Simulation summary

- Mg2CrPd9 (P4/mmm): r2SCAN + spin-orbit coupling magnetic anisotropy constant -0.13 MJ/m³, magnetic anisotropy energy -0.15 meV per magnetic atom
- CoMn2Se4 (C2/m): r2SCAN + spin-orbit coupling magnetic anisotropy constant 0.085 MJ/m³, magnetic anisotropy energy 0.023 meV per magnetic atom, magnetic anisotropy field 0.27 T, magnetic hardness parameter 0.41, bound on the energy product 112 kJ/m³
- TaCoIr (P63/mmc): r2SCAN + spin-orbit coupling magnetic anisotropy constant 1.79 MJ/m³, magnetic anisotropy energy 0.46 meV per magnetic atom
- Co<sub>2</sub>Fe<sub>3</sub> (I4/mmm, #139): r2SCAN + spin-orbit coupling magnetic anisotropy constant 0.036 MJ/m³, magnetic anisotropy energy 0.0026 meV per magnetic atom [lab value: Fe0.6Co0.4 (alloy): magnetic anisotropy constant = 0.0045 MJ/m³ (293 K, K1; composition in %)]
- TaMn4Ni15 (P4/mmm): r2SCAN + spin-orbit coupling magnetic anisotropy constant -0.20 MJ/m³, magnetic anisotropy energy -0.020 meV per magnetic atom
- MnBi<sub>3</sub>Ag<sub>3</sub>Se<sub>8</sub> (R-3m, #166): r2SCAN + spin-orbit coupling magnetic anisotropy constant -0.028 MJ/m³, magnetic anisotropy energy -0.064 meV per magnetic atom
- V<sub>5</sub>As (Cmmm, #65): r2SCAN + spin-orbit coupling magnetic anisotropy constant 0.012 MJ/m³, magnetic anisotropy energy 0.0062 meV per magnetic atom, spin magnetisation 0.05 T
- MgTcF6 (P-31c): r2SCAN + spin-orbit coupling magnetic anisotropy constant -0.52 MJ/m³, magnetic anisotropy energy -0.32 meV per magnetic atom
- IrRuFeV (Pmmm, #47): r2SCAN + spin-orbit coupling magnetic anisotropy constant 2.13 MJ/m³, magnetic anisotropy energy 0.70 meV per magnetic atom
- ZnNiCo<sub>2</sub>N (P4/mmm, #123): r2SCAN + spin-orbit coupling magnetic anisotropy constant -0.68 MJ/m³, magnetic anisotropy energy -0.11 meV per magnetic atom
- Ga<sub>2</sub>FeY (Cmmm, #65): r2SCAN + spin-orbit coupling magnetic anisotropy constant 0.068 MJ/m³, magnetic anisotropy energy 0.032 meV per magnetic atom
- Rb2MnH5 (P4/mmm): r2SCAN + spin-orbit coupling magnetic anisotropy constant 0.50 MJ/m³, magnetic anisotropy energy 0.45 meV per magnetic atom